formula & symmetry & case & method & remark & result \\
\hline
YPd2Ga & Pnma & (101) surface & RPBE & - & RPBE-calculated hydrogen adsorption energy ΔE_H* -0.43 eV \\
(312)-oriented Al$_{4}$CdAs$_{4}$Se surface & I-4, #82 & - & HSE06, as a correction to r2SCAN+rVV10 & - & HSE06 ionization potential 5.83 eV; HSE06 electron affinity of the most stable surface 3.50 eV \\
SnRuSc & I4/mmm, #139 & - & r²SCAN & - & E$_{f}$ -0.7 eV per atom \\
GaZn$_{5}$Mn$_{2}$ & Pbam, #55 & - & r²SCAN & - & calculated band gap 0.0 eV \\
Ti$_{8}$Ca$_{3}$SrF$_{40}$ & Cm, #8 & - & PBE0 & - & calculated band gap 7.3 eV \\
HgGe$_{15}$Si$_{16}$S$_{48}$ & P1, #1 & - & r2SCAN+D4 & - & average volume per atom 23 Å³/atom \\
(110)-oriented trirutile Ta$_{2}$CrO$_{6}$ surface & P4$_{2}$/mnm, #136 & - & r2SCAN+rVV10 & the crystal distorts in a learned potential & electron affinity E$_{ea}$ calculated with a semilocal XC functional 4.29 eV; semi-local DFT ionization potential (IP) 4.57 eV \\
Fe5B6 & Cmmm & (131) surface & r2SCAN+rVV10 & - & work function φ 5.0 eV \\